DFT results

Crystal, Space group, Case, Method, Calculated band gap [eV], experiment
ZnW₂O₄, Fd3̄m, -, HSE06, 0.0, -
Ta₂HfC₂, C2/m, -, r²SCAN, 0.0, -
spinel Ti₂MgO₄, -, "+2% strain along [001], no Poisson relaxation", r2SCAN-L, 0.0, -
cinnabar (HgS), P3221, +1.5% uniaxial strain along [0001], evGW0@r2SCAN, 2.5, "unstrained HgS (hexagonal, P3121): band gap = 2.0 eV (300 K)"
CdBaOSe, P6₃mc, (0001)-plane biaxial strain: +1.5%, DD-PBE0, 2.8, -
CdB₂SiO₆, R3̄, with the lattice vectors of CdB₂GeO₆, HSE06, 5.5, -
Al₂ZnTi, I4/mmm, -, HSE06, 0.0, -
CuAuSn, I4/mmm, "+1.5% biaxial strain in the (001) plane, other dimensions held", HSE06, 0.0, -
PtMnO₄, P1̄, -, rVV10, 0.8, -
half-Heusler IrHfSb, -, -, SCAN, 1.2, -
Zn₃Ag₂, R3̄m, -, WC, 0.0, -
Hg3Zn3Se2S2Te2, Cm, -, HSE06, 0.9, -